{"formula": "Ni₄Pt₅", "sg": "I4/mmm", "xc": "DFT-r2SCAN", "electronic density of states at the Fermi level N(EF) [per eV per atom]": 1.19}